Calculated properties

Pd2AgAu [Imma] by r²SCAN → absorptive part ε_2 of the interband dielectric function averaged from 800 to 2500 nm 29
LaRh2Sn [R-3m, No. 166] by r²SCAN → absorptive part ε_2 of the interband dielectric function averaged from 800 to 2500 nm 28
ThMoB4 [Cmmm, No. 65] by r²SCAN → absorptive part ε_2 of the interband dielectric function averaged from 800 to 2500 nm 21
HfTa4Fe5 [P4/mmm, No. 123] by r²SCAN → absorptive part ε_2 of the interband dielectric function averaged from 800 to 2500 nm 24